DFT results

* Co6Ga5Al (Cmmm), (010) surface, 18.1 Å film: DFT (r2SCAN) surface energy 1.66 J/m2